Computed values

Task: estimate the Stillinger-Weber (force field) result for Cd₂S₃SeZn₂ (space group Cmm2, #35) (+1.2% [010] uniaxial strain).
Answer: strain-induced change in total energy 1.077 meV per atom and tension-positive uniaxial stress 1.252 GPa